Simulation summary

| Formula | System | Theory | Remark | Result |
|---|---|---|---|---|
| bare Cu(111) | phenol adsorbed, 0.88 nm² cell | r2SCAN+rVV10 | - | change in the cell's dipole moment on adsorption (positive if its positive end points outward) 0.40 e Å; adsorption-induced work function change -0.82 eV; ZPE correction to the adsorption energy -0.01 eV; ΔS_ads^harm at 250 °C, 1 bar -158 J/(mol K) |
| amorphous SiO2 with 4.1 OH per nm², carrying the product of O-H* + RuCpEt(CO)2 → O-Ru(C5H5)(CO)2* + C2H6 | H2 adsorbed, surface cell area 1.45 nm² | r2SCAN+rVV10 | one patch of a glass that a learned potential made; the precursor's own reaction is doubtful; the slab has a lower form | change in the cell's dipole moment on adsorption (positive if its positive end points outward) 0.02 e Å; ZPE correction to the adsorption energy 0.07 eV; ΔS_ads^harm at 250 °C, 1 bar -81 J/(mol K) |